Computed values

When Hg1 In1 P1 Se1 (R3m) is calculated with HSE06 + spin-orbit coupling, the Seebeck coefficient S (undoped, DOS scattering, 300 K) is -929 μV/K, the Seebeck coefficient S (undoped, DOS scattering, 600 K) is -455 μV/K and the Seebeck coefficient S (undoped, DOS scattering, 900 K) is -293 μV/K.
We ran r2SCAN with HSE06 band edges on a nitrogen dopant on an oxygen site in Ba2 La1 O6 Sb1 (R-3) (at the chemical potential limit most favorable to the defect) and found that its E_f(q = +2, EF = E_VBM) is -0.30 eV.
We ran r²SCAN on Co1 P2 Zr3 (P21/m) and found that its magnetic moment is 0.00 μB per atom.
We ran r2SCAN + spin-orbit coupling on spinel LiFeCr4O8 and found that its Fe orbital magnetic moment (spin quantization axis along [1 −1 −1]) is 0.024 Bohr magnetons and its Fe orbital magnetic moment (spin quantization axis along [110]) is 0.026 Bohr magnetons.
We ran r²SCAN on Hf1 In3 Ir2 Ti2 (Amm2) and found that its EFG tensor eigenvalue Vzz for Hf is 30.5 ×10²¹ V/m², its hafnium electric field gradient (EFG) asymmetry parameter is 0.33, its Hf quadrupolar coupling magnitude is 2487 MHz and its maximum hafnium nuclear quadrupole resonance (NQR) frequency is 527 MHz.
When Ge3 Ir2 Ni1 (R-3c) is calculated with r²SCAN, the Ir quadrupolar coupling magnitude is 475 MHz and the maximum iridium nuclear quadrupole resonance (NQR) frequency is 237 MHz.
When tetragonal NbP(001) on a tetragonal K2HgO2(001) substrate is calculated with r2SCAN+rVV10, the interface dipole Δ is 1.73 eV.
We ran r²SCAN on K1 Li3 Np2 S6 (C2/m) and found that its number of 3p electrons per potassium atom in filled states is 6.0, its band center ε_3p − E_VBM of occupied K states is -13.01 eV, its number of 6d electrons per neptunium atom in filled states is 2.4, its number of 5f electrons per neptunium atom in filled states is 3.9, its band center ε_5f − E_VBM of occupied Np states is -0.95 eV and its number of 3p electrons per sulfur atom in filled states is 4.7.